Computed values

r2SCAN+rVV10 gives rhombohedral Ca(BF4)2 (space group No. 148) a per-atom electron population of the occupied B(2p) states of 0.8, a band center ε_2p − E_VBM of occupied B states of -4.45 eV, a per-atom electron population of the occupied F(2p) states of 5.6 and a band center ε_2p − E_VBM of occupied F states of -2.09 eV.
r²SCAN predicts that monoclinic Ac5Bi2O10Cl (space group No. 12) has a per-atom electron population of the occupied Bi(6s) states of 1.5, a band center ε_6s − E_VBM of occupied Bi states of -7.97 eV, a per-atom electron population of the occupied Bi(6p) states of 1.6, a band center ε_6p − E_VBM of occupied Bi states of -3.03 eV, a per-atom electron population of the occupied Ac(6d) states of 1.1 and a band center ε_6d − E_VBM of occupied Ac states of -1.84 eV.
r²SCAN predicts that rhombohedral Ba9Sc2Si6O24 (space group No. 148) has a per-atom electron population of the occupied Ba(5p) states of 5.9, a band center ε_5p − E_VBM of occupied Ba states of -10.42 eV, a per-atom electron population of the occupied Sc(3d) states of 1.2, a band center ε_3d − E_VBM of occupied Sc states of -3.18 eV, a per-atom electron population of the occupied Si(3p) states of 0.9 and a band center ε_3p − E_VBM of occupied Si states of -3.43 eV.
r²SCAN predicts that NaPd4As3 (space group Imm2) has a per-atom electron population of the occupied Pd(4d) states of 9.2, an occupied Pd 4d band center relative to the Fermi level of -3.44 eV, a per-atom electron population of the occupied As(4s) states of 1.7, an occupied As 4s band center relative to the Fermi level of -11.50 eV, a per-atom electron population of the occupied As(4p) states of 3.5 and an occupied As 4p band center relative to the Fermi level of -3.89 eV.
r2SCAN+U+rVV10 predicts that triclinic W4PCl11 (space group No. 1) has a per-atom electron population of the occupied W(5d) states of 4.5, a band center ε_5d − E_VBM of occupied W states of -3.24 eV, a per-atom electron population of the occupied P(3p) states of 3.5, a band center ε_3p − E_VBM of occupied P states of -4.02 eV, a per-atom electron population of the occupied Cl(3p) states of 5.3 and a band center ε_3p − E_VBM of occupied Cl states of -3.65 eV.
r²SCAN predicts that Ba2CeSnO6 (space group Fm-3m) has a per-atom electron population of the occupied Sn(5s) states of 0.7, a band center ε_5s − E_VBM of occupied Sn states of -5.60 eV, a per-atom electron population of the occupied Sn(5p) states of 0.9, a band center ε_5p − E_VBM of occupied Sn states of -3.09 eV, a per-atom electron population of the occupied O(2p) states of 5.0 and a band center ε_2p − E_VBM of occupied O states of -1.43 eV.
r²SCAN gives tetragonal AgZn5Ga2 (space group No. 139) a per-atom electron population of the occupied Ga(4p) states of 2.9 and an occupied Ga 4p band center relative to the Fermi level of -4.33 eV.
r²SCAN predicts that half-Heusler TbPtSb has a per-atom electron population of the occupied Sb(5p) states of 3.6 and a band center ε_5p − E_VBM of occupied Sb states of -3.41 eV.
r2SCAN+rVV10 gives tetragonal PrSbTe (space group No. 129) a per-atom electron population of the occupied Pr(5d) states of 2.1, a per-atom electron population of the occupied Sb(5s) states of 1.7, an occupied Sb 5s band center relative to the Fermi level of -9.06 eV, a per-atom electron population of the occupied Sb(5p) states of 3.3, an occupied Sb 5p band center relative to the Fermi level of -2.58 eV and a per-atom electron population of the occupied Te(5s) states of 1.7.
r2SCAN+rVV10 gives rhombohedral K4Pu3SbS8 (space group No. 166) a per-atom electron population of the occupied K(3p) states of 6.0, a band center ε_3p − E_VBM of occupied K states of -14.19 eV, a per-atom electron population of the occupied Pu(6d) states of 2.0, a per-atom electron population of the occupied Pu(5f) states of 5.3, a band center ε_5f − E_VBM of occupied Pu states of -0.63 eV and a per-atom electron population of the occupied Sb(5s) states of 1.9.
r2SCAN+rVV10 predicts that monoclinic RbKGeSeS2 (space group No. 12) has a per-atom electron population of the occupied Ge(4p) states of 2.2, a per-atom electron population of the occupied Se(4p) states of 4.9, a band center ε_4p − E_VBM of occupied Se states of -1.00 eV, a per-atom electron population of the occupied S(3p) states of 4.8 and a band center ε_3p − E_VBM of occupied S states of -1.77 eV.
r²SCAN gives cubic Ca3YAu4 (space group No. 229) a per-atom electron population of the occupied Y(4d) states of 2.3, an occupied Y 4d band center relative to the Fermi level of -2.34 eV, a per-atom electron population of the occupied Au(5d) states of 9.8 and an occupied Au 5d band center relative to the Fermi level of -4.79 eV.